First-principles data

formula & symmetry & system & functional & ionization potential [eV] & experimental value \\
\hline
beta-cristobalite silica (110) surface & I-42d & film thickness 8.8 Å & PBEsol & 8.2 & SiO2 (amorphous): ionisation energy = 9.4 eV \\
In3Al2P2As3 & R3m & (11-20) surface, 4.1 Å film & PBEsol & 5.5 & - \\
tetragonal HfBa2O4 (001) surface & I4/mmm & film thickness 20.3 Å & PBEsol & 3.7 & - \\
CdI2-type hafnium disulfide & - & two-dimensional crystal, layer count 1 & optB88-vdW & 6.6 & - \\